Calculated properties

AgBa5(110) surface (P4/mmm, no. 123), t_film = 8.8 Å by r²SCAN -> mean nearest-neighbour distance 3.915 angstrom, distance between the top and bottom atomic planes of the slab 6.513 angstrom, minimum nearest-neighbour distance 3.375 angstrom
ThSi2-type YSi2 (I41/amd), (110) surface, 11.1 Å film by r²SCAN -> mean nearest-neighbour distance 2.573 angstrom, distance between the top and bottom atomic planes of the slab 9.959 angstrom, minimum nearest-neighbour distance 2.357 angstrom
Co2Fe3Mn(010) surface (Cmmm, no. 65), t_film = 6.0 Å by GGA-PBEsol -> mean nearest-neighbour distance 2.377 angstrom, distance between the top and bottom atomic planes of the slab 3.970 angstrom, minimum nearest-neighbour distance 2.329 angstrom
As2BaMg2(100) surface (I4/mmm, no. 139), t_film = 12.9 Å by HSE -> mean nearest-neighbour distance 2.749 angstrom, distance between the top and bottom atomic planes of the slab 11.15 angstrom, minimum nearest-neighbour distance 2.509 angstrom